When Gd4Sb3 (I-43d) is calculated with r²SCAN+rVV10, the saturation magnetisation μ_0M_s is 1.82 T and the spin polarization at the Fermi level is 100 %. We ran r2SCAN meta-GGA on KDyP4O12 (C2/c) and found that its electric field gradient (EFG) Vzz at potassium nuclei is -1.45 ×10²¹ V/m², its (Vxx − Vyy)/Vzz at the K site is 0.34, its magnitude of the K quadrupole coupling constant is 2.11 MHz and its highest zero-field quadrupole resonance frequency of the K nuclei is 1.08 MHz. When monoclinic AsO2 (arsenic dioxide) (C2/c) is calculated with r2SCAN meta-GGA, the ΔE(VB1–VB2) is 0.01 eV. When trigonal BiSbTe2 (P3m1) is calculated with r²SCAN+rVV10, the occupation n_5p per Sb atom is 2.9, the DOS-weighted average of E − EF over occupied Sb 5p states is -3.76 eV, the occupation n_5s per Te atom is 1.9, the DOS-weighted average of E − EF over occupied Te 5s states is -11.61 eV, the occupation n_5p per Te atom is 4.3 and the DOS-weighted average of E − EF over occupied Te 5p states is -3.12 eV. When tetragonal Rb2CaH2Cl2 (I4/mmm) is calculated with HSE06 hybrid DFT, the calculated minimum direct band gap is 5.02 eV and the calculated band gap with SOC is 5.02 eV. When tetragonal Pd5AuAs (P4/mmm) is calculated with r2SCAN meta-GGA, the bulk modulus B is 165 GPa. We ran r2SCAN meta-GGA on monoclinic Dy2W3O12 (dysprosium tungstate) (C2/c) (remark: 4f levels left out) and found that its energy above the ground-state hull is 0.0 meV/atom, its mass density is 7.78 g/cm^3 and its formation energy E_f calculated with spin–orbit coupling (SOC) is -2.860 eV per atom. Measurements on it find a density of 7690 kg/m³ and a formation enthalpy of -4636 kJ/mol, or -2.826 eV/atom (298 K). We ran r2SCAN meta-GGA on YAuSn (P63mc) and found that its elastic stiffness constant C11 is 161 GPa, its elastic stiffness constant C12 is 83.7 GPa, its elastic stiffness constant C13 is 44.7 GPa, its elastic stiffness constant C33 is 124 GPa and its elastic stiffness constant C44 is 55.0 GPa.